Zn at the Σ3 (111)[1-10] symmetric tilt grain boundary (coherent twin) in fcc Rh, substituting for Rh, 1.33 solute atoms per nm² by r²SCAN → min. Zn-Rh interatomic distance, d$_{min}$ 2.69 angstrom, Q$_{Bader}$ of solute Zn 0.51 e, segregation-induced normal expansion of the grain boundary, relative to the undecorated boundary 0.00 angstrom